Calculated properties

Task: estimate the LDA result for the polar Pca2₁ phase of HfO₂ with 12.5 cat.% Sc and 12.5 cat.% Nb (stress-free, one quasi-random Hf24Sc4Nb4O64 cell, single domain, axis 1 the long one and 3 along the polarization as counted from fluorite) (remark: not checked against measurements).
Answer: e33 -1.46 C/m², e31 -1.54 C/m², e32 -1.50 C/m², e15 -0.25 C/m² and e24 0.74 C/m²

Q: What does ωB97X-D3(BJ) give for gaseous MoCpBr2 (name: dibromo(cyclopentadienyl)molybdenum)?
A: The minimum Mo–C distance between central atom and ligand is 2.286 Å, the longest Mo(center)–C(ligand) distance is 2.317 Å, the center–ligand internuclear distance R(Mo–Br) is 2.451 Å, the Br-Mo-Br bond angle is 100 degrees and the Br–Mo–Ct angle (Ct = cyclopentadienyl centroid) is 130 degrees.

Task: estimate the scalar-relativistic Hartree-Fock result for a free pair of neutral aluminum and chlorine atoms (lowest electronic state found, relative to the separate atoms) (remark: not checked against measurements).
Answer: two-body interaction energy at 0.9 Å separation 93.38 eV, two-body interaction energy at 1 Å separation 64.64 eV, two-body interaction energy at 1.1 Å separation 43.78 eV, two-body interaction energy at 1.2 Å separation 28.22 eV, two-body interaction energy at 1.3 Å separation 17.02 eV and two-body interaction energy at 1.4 Å separation 9.306 eV

Task: estimate the PBEsol ΔSCF on r²SCAN+rVV10 geometries result for an Al atom (bonded to 3 C, and to N of the surface) of intact adsorbed AlEt3 on β-Si₃N₄(0001) (6.0 NH₂/nm², 6.0 NH/nm²) (coverage 0.67 per nm²) (remark: its lab check passed, but had no case like this; its calibration, in a metal, may not carry over).
Answer: aluminum 2p3/2 ionisation energy referred to the adsorbate-free surface's vacuum level after calibration against a single measured line 75.70 eV

Q: What does r²SCAN ΔSCF on r²SCAN+rVV10 geometries give for a Hf atom (in C6H18HfN3; bonded to 3 N, and to P of the surface) of the adsorbed product of the step Hf(NMe2)4 → Hf(NMe2)3* + NMe2* on bare (110) face of InP (coverage 0.68 per nm²) (remark: not checked against measurements; the product may have lower forms; less sure for a transition metal in a compound)?
A: The Hf 4f7/2 BE shift vs. Hf coordinated by 4 N in a free TDMAH molecule is 0.70 eV, the initial-state part of the Hf 4f7/2 shift (relative to Hf bonded to 4 N in gaseous Hf(NMe2)4) is 2.24 eV and the final-state (screening) part of the Hf 4f7/2 shift (relative to Hf bonded to 4 N in gaseous Hf(NMe2)4) is -1.54 eV.

Task: estimate the HSE06 on r²SCAN geometries result for an In atom (bonded to 5 O at 2.00 to 2.42 Å) in amorphous In-Zn oxide (In:Zn = 1:1) (defect-free, quenched sample 3) (remark: such values missed their lab check, which had only other elements; a learned potential made the glass).
Answer: ¹¹⁵In NQCC (C_Q) -316 MHz

Task: estimate the r²SCAN+rVV10 result for aluminum-doped HfO₂, monoclinic P21/c polymorph, 6.25% cation-site substitution, 1.56% of O sites vacant as compensation (clamped to the polar phase's (111) plane at -2% biaxial strain, in its own lowest orientation, one quasi-random Hf30Al2O63 cell) (remark: not checked against measurements; the polar phase is strongly distorted; the monoclinic phase is strongly distorted).
Answer: energy difference from the polar Pca2_1 film, E − E_film(Pca2_1) 4.4 meV per formula unit

Task: estimate the r2SCAN result for monoclinic gallia in C2/m (β-gallia-type structure, axes b < c < a, β = 104°, in shear on (100) along [011], other stresses relaxed).
Answer: τ_true(γ = 21%) 17.5 GPa, τ_true(γ = 21.9%) 17.7 GPa and τ_true(γ = 22.3%) 17.7 GPa

Q: What does PBE0-D3(BJ)//ωB97X-D3(BJ) give for gaseous butyrolactone (name: γ-butyrolactone)?
A: The first vertical ionization energy is 10.10 eV and the adiabatic ionization potential is 9.77 eV.

Q: What does rev-vdW-DF2 give for the reaction cyclo[CH(CH2CH3)CH2CH2CH2CH2CH2]* → cyclo[C(CH2CH3)CH2CH2CH2CH2CH2]* + H* on Mo(111) (remark: this method missed its lab check)?
A: The activation barrier relative to the adsorbed reactant is 0.55 eV and the E_TS relative to the gas-phase reactant is -0.20 eV.

Task: estimate the r2SCAN result for the Zn-substituted Σ5 (310)[001] STGB (Al site) of CsCl-type NiAl (1.29 solute atoms per nm²).
Answer: nearest-neighbor Zn-Ni distance (shortest) 2.45 Å, nearest-neighbor Zn-Al distance (shortest) 2.47 Å and additional expansion perpendicular to the boundary plane vs. the clean boundary -0.02 Å

Q: What does ωB97X-D3(BJ) give for gaseous SiCl3(NSi2H6) (name: trichloro(disilylamino)silane)?
A: The center–ligand internuclear distance R(Si–Cl) is 2.032 Å, the center–ligand internuclear distance R(Si–N) is 1.686 Å, the smallest Cl-Si-Cl angle (at the central atom) is 107 degrees, the largest Cl-Si-Cl angle (at the central atom) is 109 degrees, the smallest Cl-Si-N angle (at the central atom) is 109 degrees and the largest Cl-Si-N angle (at the central atom) is 112 degrees.

Task: estimate the HSE06//r²SCAN+rVV10 result for the removal of one surface atom as SiBr(g) on Br-exchanged Si(111):H (one H per top Si atom) with 2.6 H per nm² converted to Br (1.15 nm² cell) (remark: not checked against measurements; an upper bound).
Answer: lowest-energy removal cost among the sites examined, any ligands taken off the surface 6.27 eV

Task: estimate the r²SCAN+rVV10 result for a shorted MIM capacitor with a wurtzite AlN(0001) dielectric and Cu(001) electrodes (8 cation planes thick, fcc Cu strained to fit the film, abrupt single-domain model, at the interface that the polarization points toward) (remark: not checked against measurements; the electrode is strained by up to 6.4%).
Answer: interlayer spacing between the last cation layer of the film and the first electrode layer 2.18 Å, first-layer buckling of the electrode 0.08 Å, areal charge density σ of the nearer electrode half from Bader analysis -4.28 e/nm², mean Bader charge on the outermost nitrogen atoms of the film -2.39 e and greatest out-of-plane protrusion of the film's N atoms past its interfacial cation layer -0.61 Å

Task: estimate the optB88-vdW//r²SCAN+rVV10 result for the reaction AsH3 → AsH2* + H* (with the H going to the surface's O, opening one of the surface's Si-O bonds) on amorphous SiO2 with 4.1 OH per nm² (1.45 nm² cell) (remark: not checked against measurements; one patch of a glass that a learned potential made; the slab has a lower form).
Answer: ΔE_rxn (separated reactants → adsorbed products) 0.60 eV

Q: What does r²SCAN-D4/SMD//B3LYP-D4 give for the aqueous cleavage of the Si-O bond of Si(OSiH3)(OH)2-OSiH3 (a cluster model of SiO2) by F⁻ (3 further explicit waters, etchant at 1 mol/L, associative path) (remark: this method missed its lab check)?
A: The maximum Gibbs energy rise from the reactants or any minimum to a later transition state at 25 °C is 54.9 kJ/mol and the per-bond log10 TST rate (rate in s⁻¹) for 1 M etchant at T = 25 °C is 3.2.